## OH-terminated α-cristobalite SiO2(101) bearing 4.9 single Si–OH groups per square nanometer, N atom (in C6H17HfN2Se; bonded to 2 C and Hf; one of 2 alike) of the adsorbed product of the step O-Hf(NEtMe)3* + H2Se → O-Hf(NEtMe)2(SeH)* + HNEtMe (earlier: Hf(NEtMe)4 binds at O-H and loses NEtMe as HNEtMe), at a coverage of 0.61/nm²
PBEsol ΔSCF on r2SCAN+rVV10 geometries results
remark: not checked against measurements; the product may have lower forms
change in N 1s binding energy from its value for N bonded to 2 C and one Hf in tetrakis(ethylmethylamido)hafnium(IV) vapour: 0.01 eV

## bare Ru(0001), N atom (bonded to 2 H and C, and to Ru of the surface) of intact adsorbed BuNH2, coverage 0.99 per nm²
RPBE ΔSCF on r2SCAN+rVV10 geometries results
remark: not checked against measurements
core-level N 1s binding-energy shift (relative to N bonded to 2 H and C in gaseous BuNH2, after adding the adsorbate-free surface's work function): -0.12 eV